We ran rev-vdW-DF2 on the transition state of fluorine in-diffusion at the Ni–Si-terminated NiSi(010) surface (axes b < a < c, the most weakly bound atom of an adsorbed layer of 5.2 F atoms/nm² (3 per cell), with the others left on the surface, between its most stable site on the surface and that up to 2.15 Å deep) (remark: the saddle leads to a state with a displaced host atom) and found that its height of F above the clean surface's top atoms is -1.75 Å, its distance from F to the nearest Si is 1.70 Å, its distance from F to the nearest other F of the layer is 4.51 Å and its Bader charge of F is -0.91 e.